DFT results

At the r²SCAN level, NbW4Mo (Amm2) shows a calculated bandgap energy of 0.00 eV.

At the PBEsol level, a neutral In-on-Ti antisite in Ti2Ir2In (P4/mbm) (30-atom cell) shows a mean density of states in a window of roughly ±0.4 eV centred on EF of 0.619 states/eV per atom.

According to r²SCAN, a 2D sheet of VSe5 has a work function φ of 4.49 eV.

At the BEEF-vdW level, CaCu9Cd2 (P4/mbm, no. 127) shows a mean density of states in a window of roughly ±0.4 eV centred on EF of 0.344 states/eV per atom.

According to HISS, the (010) surface of Mg2GeO4 (Pbam) (18.0 Å film) (remark: doubtful: it includes the strain energy of another functional's geometry) has an E_surf of 1.42 J/m².

According to LDA, Sc5In2Al (I4/mmm, no. 139) (remark: doubtful: it includes the strain energy of another functional's geometry) has a formation energy from the elements of -0.36 eV per atom.

According to PET-OMAD-S (machine-learned potential), As substituting for Si (site 8 of 10) in SnSi5 (P1) (1 in 30) has a substitution energy E_sub of 0.43 eV.

At the optPBE-vdW level, a La2PdIn2(110) slab (C2/m, no. 12) (d_slab = 11.2 Å) shows a calculated bandgap energy of 0.00 eV.